Calculated properties

| crystal | space group | theory | result |
|---|---|---|---|
| Ba2Zn3Al5 | Ibam | r2SCAN | electrons per atom (filled shells, Ba 5p) 6.0; band centre from the Fermi level (filled shells, Ba 5p) -13.22 eV; electrons per atom (filled shells, Zn 3d) 10; band centre from the Fermi level (filled shells, Zn 3d) -7.34 eV; electrons per atom (filled shells, Al 3p) 2.8; band centre from the Fermi level (filled shells, Al 3p) -2.43 eV |
| Mo3CrRh4 | I4/mmm | r2SCAN | electrons per atom (filled shells, Mo 4d) 5.1; band centre from the Fermi level (filled shells, Mo 4d) -2.86 eV; electrons per atom (filled shells, Cr 3d) 5.0; band centre from the Fermi level (filled shells, Cr 3d) -2.09 eV; electrons per atom (filled shells, Rh 4d) 8.2; band centre from the Fermi level (filled shells, Rh 4d) -3.22 eV |
| marinite Li2Co(SO4)2 | - | r2SCAN+U | electrons per atom (filled shells, Co 3d) 7.2; band centre from the valence band top (filled shells, Co 3d) -2.30 eV; electrons per atom (filled shells, S 3p) 1.2; band centre from the valence band top (filled shells, S 3p) -6.69 eV; electrons per atom (filled shells, O 2p) 5.0; band centre from the valence band top (filled shells, O 2p) -3.42 eV |
| HfPtCu4 | F-43m | r2SCAN | electrons per atom (filled shells, Hf 5d) 3.3; band centre from the Fermi level (filled shells, Hf 5d) -2.90 eV; electrons per atom (filled shells, Pt 5d) 9.1; band centre from the Fermi level (filled shells, Pt 5d) -3.40 eV; electrons per atom (filled shells, Cu 3d) 9.7; band centre from the Fermi level (filled shells, Cu 3d) -3.21 eV |
| tetragonal Ca2Au4InAl3 | P-4m2 | r2SCAN | electrons per atom (filled shells, Al 3p) 2.6; band centre from the Fermi level (filled shells, Al 3p) -3.16 eV |
| monoclinic KAgTiSe3 | P2_1/m | r2SCAN+rVV10 | electrons per atom (filled shells, Se 4p) 4.7; band centre from the valence band top (filled shells, Se 4p) -2.77 eV |
| orthorhombic K2[B(OH)3](C2O4) | Pnma | r2SCAN+rVV10 | electrons per atom (filled shells, K 3p) 6.0; band centre from the valence band top (filled shells, K 3p) -11.23 eV; electrons per atom (filled shells, H 1s) 0.4; band centre from the valence band top (filled shells, H 1s) -7.41 eV; electrons per atom (filled shells, B 2p) 1.1; band centre from the valence band top (filled shells, B 2p) -5.24 eV |
| Ti4TaRh5 | P4/mmm | r2SCAN | electrons per atom (filled shells, Ti 3d) 2.7; band centre from the Fermi level (filled shells, Ti 3d) -2.68 eV; electrons per atom (filled shells, Ta 5d) 3.9; band centre from the Fermi level (filled shells, Ta 5d) -2.57 eV; electrons per atom (filled shells, Rh 4d) 8.3; band centre from the Fermi level (filled shells, Rh 4d) -3.45 eV |
| trigonal Eu2O2S | P-3m1 | r2SCAN | electrons per atom (filled shells, S 3p) 4.6; band centre from the Fermi level (filled shells, S 3p) -1.68 eV |
| SrTe3O8 | C2/c | r2SCAN | electrons per atom (filled shells, Te 5s) 1.2; band centre from the valence band top (filled shells, Te 5s) -8.66 eV; electrons per atom (filled shells, Te 5p) 1.7; band centre from the valence band top (filled shells, Te 5p) -4.66 eV; electrons per atom (filled shells, O 2p) 5.0; band centre from the valence band top (filled shells, O 2p) -2.56 eV |
| orthorhombic MgRh6Ga5 | Immm | r2SCAN | electrons per atom (filled shells, Rh 4d) 8.5; band centre from the Fermi level (filled shells, Rh 4d) -3.01 eV; electrons per atom (filled shells, Ga 4s) 1.0; band centre from the Fermi level (filled shells, Ga 4s) -8.03 eV; electrons per atom (filled shells, Ga 4p) 2.1; band centre from the Fermi level (filled shells, Ga 4p) -4.56 eV |
| triclinic C32H28Br2CuN4 | P-1 | r2SCAN+rVV10 | electrons per atom (filled shells, N 2p) 3.3; band centre from the valence band top (filled shells, N 2p) -5.67 eV; electrons per atom (filled shells, H 1s) 0.7; band centre from the valence band top (filled shells, H 1s) -6.19 eV; electrons per atom (filled shells, Cu 3d) 9.4; band centre from the valence band top (filled shells, Cu 3d) -2.46 eV |
| tetragonal HfTiSnO6 | P4_2nm | r2SCAN | electrons per atom (filled shells, Hf 5d) 1.6; band centre from the valence band top (filled shells, Hf 5d) -3.49 eV; electrons per atom (filled shells, Ti 3d) 1.9; band centre from the valence band top (filled shells, Ti 3d) -3.43 eV; electrons per atom (filled shells, Sn 5s) 0.6; band centre from the valence band top (filled shells, Sn 5s) -6.72 eV |
| orthorhombic WCr | Imma | r2SCAN | electrons per atom (filled shells, W 5d) 4.9; band centre from the Fermi level (filled shells, W 5d) -2.98 eV; electrons per atom (filled shells, Cr 3d) 5.1; band centre from the Fermi level (filled shells, Cr 3d) -2.28 eV |
| triclinic C2H8ONI | P-1 | r2SCAN+rVV10 | electrons per atom (filled shells, N 2p) 3.9; band centre from the valence band top (filled shells, N 2p) -8.15 eV; electrons per atom (filled shells, I 5p) 5.7; band centre from the valence band top (filled shells, I 5p) -0.57 eV |
| triclinic C10H10O4 | P-1 | r2SCAN+rVV10 | electrons per atom (filled shells, C 2p) 2.7; band centre from the valence band top (filled shells, C 2p) -3.88 eV; electrons per atom (filled shells, H 1s) 0.6; band centre from the valence band top (filled shells, H 1s) -5.57 eV; electrons per atom (filled shells, O 2p) 4.7; band centre from the valence band top (filled shells, O 2p) -3.73 eV |
| tetragonal Ti2NiB2 | P4/mbm | r2SCAN | electrons per atom (filled shells, Ti 3d) 2.9; band centre from the Fermi level (filled shells, Ti 3d) -2.36 eV; electrons per atom (filled shells, Ni 3d) 8.6; band centre from the Fermi level (filled shells, Ni 3d) -2.79 eV; electrons per atom (filled shells, B 2p) 2.7; band centre from the Fermi level (filled shells, B 2p) -3.53 eV |
| tetragonal ZrGeAs | P4/nmm | r2SCAN | electrons per atom (filled shells, As 4p) 3.6; band centre from the Fermi level (filled shells, As 4p) -2.56 eV |
| triclinic C4H12N2O8P2Zn2 | P-1 | r2SCAN+rVV10 | electrons per atom (filled shells, C 2p) 2.9; band centre from the valence band top (filled shells, C 2p) -5.23 eV; electrons per atom (filled shells, P 3p) 1.1; band centre from the valence band top (filled shells, P 3p) -4.81 eV; electrons per atom (filled shells, O 2p) 5.1; band centre from the valence band top (filled shells, O 2p) -2.67 eV |
| triclinic K2AgCoF6 | P-1 | r2SCAN+U | electrons per atom (filled shells, K 3p) 6.0; band centre from the valence band top (filled shells, K 3p) -12.07 eV; electrons per atom (filled shells, Ag 4d) 9.9; band centre from the valence band top (filled shells, Ag 4d) -1.17 eV; electrons per atom (filled shells, Co 3d) 6.7; band centre from the valence band top (filled shells, Co 3d) -5.62 eV |
| trigonal AgSb4Te7 | P-3m1 | r2SCAN+rVV10 | electrons per atom (filled shells, Ag 4d) 9.8; band centre from the Fermi level (filled shells, Ag 4d) -4.33 eV; electrons per atom (filled shells, Sb 5s) 1.9; band centre from the Fermi level (filled shells, Sb 5s) -9.06 eV; electrons per atom (filled shells, Sb 5p) 2.8; electrons per atom (filled shells, Te 5s) 1.9 |
| AcMnAsO6 | P312 | r2SCAN+U | electrons per atom (filled shells, As 4s) 0.7; band centre from the valence band top (filled shells, As 4s) -8.62 eV; electrons per atom (filled shells, As 4p) 1.1; band centre from the valence band top (filled shells, As 4p) -5.04 eV; electrons per atom (filled shells, O 2p) 4.9; band centre from the valence band top (filled shells, O 2p) -2.30 eV |
| CaYZnIn | F-43m | r2SCAN | electrons per atom (filled shells, In 5p) 3.1; band centre from the Fermi level (filled shells, In 5p) -1.74 eV |
| AgSnGe2Se4 | Fmm2 | r2SCAN | electrons per atom (filled shells, Ag 4d) 9.8; band centre from the Fermi level (filled shells, Ag 4d) -3.83 eV; electrons per atom (filled shells, Sn 5s) 1.7; band centre from the Fermi level (filled shells, Sn 5s) -6.53 eV; electrons per atom (filled shells, Sn 5p) 1.9; electrons per atom (filled shells, Ge 4s) 1.9 |